Computed values

acetone adsorbed on Si(100)-(2×1), with one OH and one H on each dimer, and every OH on the same side of the row, coverage 0.85 per nm², reacted: C3H7O (with H from the surface, on Si)
functional: ωB97M-V//r²SCAN+rVV10
remark: not checked against measurements; other products may be lower
reactive adsorption energy from the gas (negative if exothermic): -1.74 eV

reaction Co(CO)3(NO)(g) + 2 SiH3N(CH3)2(g) → CoSi2(s) + 2 CH3NCH2(g) + 3 CO(g) + 4 H2(g) + NO(g)
functional: optB88-vdW//rev-vdW-DF2
remark: this method missed its lab check, putting depositions too far uphill
ΔE_rxn (electronic): 5.23 eV
Gibbs reaction energy at 200 °C, all gases at 1 bar each: 0.32 eV
Gibbs reaction energy at 300 °C, all gases at 1 bar each: -0.56 eV
Gibbs reaction energy at 400 °C, all gases at 1 bar each: -1.45 eV

non-crystalline In–Ga–Zn oxide with [In]:[Ga]:[Zn] = 1:4:1, O atom (bonded to 2 Ga and 1 Zn at 1.84 to 1.97 Å), pristine structure from quench run 1
functional: HSE06 on r²SCAN geometries
remark: such values missed their lab check; a learned potential made the glass
¹⁷O quadrupole coupling C_Q (eQV_zz/h): 4.68 MHz

4H-CSi, phosphorus–vacancy complex (P_Si–Vac_Si), 4H polytype, charge 0, spin 3/2, on the hexagonal site of Si and the quasi-cubic site of Si, about Cs symmetry, nucleus: P with 4 C at 1.75 to 1.84 Å, part of the defect, 4.91 Å from the atom with the most spin
functional: HSE06
remark: the isotropic part lacks core polarization
³¹P Fermi contact hyperfine constant: -14.4 MHz
axial hyperfine parameter b of phosphorus-31 (with A∥ = a + 2b): -0.39 MHz

SiCl3CH3* dissociation to SiCl2CH3* + Cl* at the (111) surface of iridium
functional: r²SCAN+rVV10//rev-vdW-DF2
remark: not checked against measurements
reaction energy for separately adsorbed reactants and products: -1.62 eV

the reaction 5 Ta((CH3)3CN)(N(CH3)2)3(g) + 29/2 Si2Cl6(g) → Ta5Si3(s) + 5 CH3C(CH2)CH3(g) + 10 CH3NCH2(g) + 26 SiCl2(g) + 10 HCN(g) + 35 HCl(g)
functional: ωB97M-V with measured sublimation enthalpies and rev-vdW-DF2's formation energy of the solid
remark: this method missed its lab check
ΔH_r at 298 K: 92.78 eV

aqueous cleavage of the P-O bond of [PH(O)2-OPH(O)2]²⁻ by water, direct reaction in pure water with no adduct, 3 more waters included explicitly, alternative to the lowest route found
functional: ωB97M-V/SMD//B3LYP-D4
remark: this method missed its lab check; continuum solvation is poor at so high a charge
effective activation Gibbs energy at 25 °C (maximum rise above the lowest preceding minimum, reactants included): 131.2 kJ/mol

HfO2 (Pca2₁) doped with Si at 6.25% of the cation sublattice, cell and ions relaxed to zero stress, single Hf30Si2O64 SQS cell
functional: LDA
mean static dielectric constant at fixed strain: 23.8
static relative permittivity ε_r along the long axis a at constant strain: 19.0
strain-clamped static dielectric constant ε_bb: 26.9
static k value along the polar c axis at fixed strain: 25.4

non-crystalline silicon oxycarbide containing 9 atom % C but no H (simulation cell Si42C10O64), one CO molecule
functional: r²SCAN+rVV10
remark: not checked against measurements; the glass is a bond-switching model; for the intact gas, which may also react with the glass
5-cell median of the bottleneck energy on the easiest permeation path through the glass, relative to the permeant in vacuum: 0.48 eV
permeation activation energy E_P including zero-point energy (highest point of the easiest path across the glass, gas-phase reference, 5-cell median): 0.53 eV
median E_a for diffusion (highest transition state on the easiest route through the glass vs. the most stable site, n = 5 cells): 0.82 eV
ZPE-corrected diffusion barrier (highest point on the lowest-barrier path through the glass, relative to the most stable site, median of 5 cells): 0.85 eV

gaseous ZrCpBr, name: bromo(cyclopentadienyl)zirconium
functional: B2GP-PLYP-D3(BJ)//ωB97X-D3(BJ)
remark: not checked against measurements
first vertical ionization energy: 6.34 eV
adiabatic ionization potential: 6.33 eV
EA_vert: 0.68 eV

metal-ferroelectric-metal stack of (111)-oriented Pca2_1 HfO2 and Al(111) electrodes at zero bias, MFM stack with abrupt interfaces, single-domain FE of 6 cation layers, FCC aluminum strained to the FE lattice, P counted from nonpolar cubic fluorite
functional: r²SCAN+rVV10
remark: this method missed its lab check; includes any change in the interface's bonding
ΔΦ_B for electrons (P away from electrode − P toward electrode): -0.17 eV
switching-induced shift of the electron injection barrier, extrapolated to a thick film (P away from minus toward the electrode): -0.16 eV
effective screening length λ_eff: -0.021 Å

amorphous Si3N4 with surface densities of 4.3 NH2 and 4.3 NH per nm², reaction [C2F3O2]* + HfCl4 → Cl* + [C2F3O2]HfCl3 at a full inhibitor layer of CF3COOH (bound by CF3COOH + NH2* → C2O2F3* + NH3; 3.4 per nm²), less one molecule per cell,, 1.16 nm² supercell, gas pressure 10 Pa
functional: transition-state theory on ωB97M-V//r²SCAN+rVV10
remark: not checked against measurements; its edge-sharing tetrahedra may be unusually reactive; one patch of a glass that a learned potential made; the slab has a lower form; with estimated vibrations
log10 k_fwd (k_fwd in s⁻¹, adsorbed reactant) at 250 °C: -6.7

gas-phase dissociation iPrOH → CH3CH(CH2)OH + H, parent molecule: isopropanol
functional: r²SCAN-D4//ωB97X-D3(BJ)
remark: not checked against measurements
dissociation energy at 0 K: 4.11 eV

HCN adsorbed on the clean Cu(111) surface, molecularly adsorbed at 1.14 per nm²
functional: r²SCAN+rVV10
minimum N-Cu distance between adsorbate N and surface Cu: 1.96 Å
minimum C-Cu distance between adsorbate C and surface Cu: 2.10 Å
maximum change in C–N bond length upon adsorption: 0.124 Å
maximum change in C–H bond length upon adsorption: 0.028 Å

non-crystalline In–Ga–Zn oxide with [In]:[Ga]:[Zn] = 1:1:4, metal with a share of the trapped electrons at interstitial H (charge -1; with two electrons trapped on metals)
functional: LAK ΔSCF on r²SCAN geometries
remark: not checked against measurements; a learned potential made the glass; most sites may ionize in a larger cell; some sites include a lasting rearrangement of the glass; most sites are probably less stable than at charge +1
1σ width of the Zn 2p core-level shift (CLS) distribution for the 9 sites where that species is Zn: 0.26 eV

MoSi2 (I4/mmm), randomly placed B atoms on Si sites, 12.2 per 100 lattice sites, or 18% of the Si sites
functional: LDA on PBEsol geometries
electronic density of states at the Fermi energy, N(E_F): 0.33 states/(eV atom)

IrZr (Cmcm), r²SCAN meta-GGA geometry, axes labelled b, c, a from longest to shortest
functional: LAK
a-axis ρ₀λ figure of merit in the constant-mean-free-path approximation: 9.52 ×10⁻¹⁶ Ω m²
b-axis ρ₀λ figure of merit in the constant-mean-free-path approximation: 52.5 ×10⁻¹⁶ Ω m²
(ρ₀λ)_c, constant mean free path: 21.1 ×10⁻¹⁶ Ω m²
product of bulk resistivity and electron mean free path ρ_0λ (constant λ, conductivity averaged over directions): 17.5 ×10⁻¹⁶ Ω m²

2D Ga2S3 monolayer of the α-In2Se3 structure type, at +1% biaxial strain, in a form with sixfold metals and the middle anion moved along a lattice vector, on the polar form's lattice
functional: r²SCAN
remark: not checked against measurements
energy relative to the polar phase: 54.00 meV per 5-atom cell

amorphous InGaZnO4 (a-InGaZnO4), O atom (bonded to 1 In, 1 Ga and 1 Zn; to 2 In, 1 Ga and 1 Zn without the defect; 1.97 Å from the defect) at an O vacancy (charge +2; the missing O was bonded to 1 In, 1 Ga and 2 Zn; nearest metals Zn at 1.9 Å, Ga at 2.4 Å, Zn at 2.5 Å, In at 2.6 Å and Ga at 3.4 Å)
functional: HSE06 on r²SCAN geometries
remark: such values missed their lab check; a learned potential made the glass; includes a lasting rearrangement of the glass
¹⁷O quadrupole coupling C_Q (eQV_zz/h): 5.02 MHz

pair of neutral Sc and Os atoms in vacuum, state: lowest found, energy reference: free atoms
functional: scalar-relativistic LDA
remark: not checked against measurements
interatomic potential at 0.3 Å: 8990.4 eV
interatomic potential at 0.35 Å: 6010.3 eV
interatomic potential at 0.4 Å: 4117.7 eV
interatomic potential at 0.45 Å: 2883.3 eV
interatomic potential at 0.5 Å: 2070.2 eV
interatomic potential at 0.6 Å: 1136.4 eV

Si3N4 on the polar faces of Al0.25Ga0.75N, N atom (bonded to 1 H at 1.01 Å, 1 Al at 1.89 Å and 2 Ga at 1.93 to 1.95 Å; 1.0 Å into the Al0.25Ga0.75N from the interface at the N face (000-1) of Al0.25Ga0.75N) in a stack
functional: PBEsol ΔSCF on HSE06 geometries
remark: atoms' shifts narrowly missed their lab check; one small model of the interface
ΔE_B(N 1s) referenced to the average line position inside the Al0.25Ga0.75N: 0.75 eV
initial-state N 1s binding-energy shift with respect to the average line position in the Al0.25Ga0.75N interior: 0.28 eV
final-state part of the N 1s CLS (vs. Al0.25Ga0.75N interior mean): 0.47 eV

gaseous Rh(acac)(CO)⁺, doublet, cation of: (acetylacetonato)(carbonyl)rhodium
functional: ωB97X-D3(BJ)
ZPVE: 3.334 eV

Nb (Im-3m), hop of a host Nb atom into an adjacent Nb vacancy, d = 2.86 Å, Δ(x, y, z) = (0.5, 0.5, 0.5) in fractional coordinates
functional: RPBE
remark: not checked against measurements
activation barrier for the jump: 0.58 eV

a-InGaO (In:Ga = 1:2), O atom (neighbours Ga at 1.84 Å (which has 3 O), Ga at 1.89 Å (5 O), Ga at 1.90 Å (4 O); 2.74 Å from the defect) at an O vacancy (charge +1; the missing O was bonded to 2 In and 2 Ga; nearest metals Ga at 1.8 Å, In at 2.1 Å, In at 2.2 Å, Ga at 2.5 Å and Ga at 3.8 Å)
functional: HSE06 on r²SCAN geometries
remark: a learned potential made the glass; this form is never the stable one in HSE06
s-orbital spin population in the atom's PAW sphere: 0.007 electrons
p component of the local spin magnetization in the PAW sphere: 0.051 electrons